Calculated properties

Calculations on ordered MoSi$_{0.5}$Ge$_{0.5}$ (Cmmm, No. 65) with WC (remark: doubtful: it includes the strain energy of another functional's geometry) yield a ΔE$_f$ of 0.05 eV/atom.